Simulation summary

## Fe7Al (C2/m), (241) surface
r²SCAN results
vacuum work function: 3.8 eV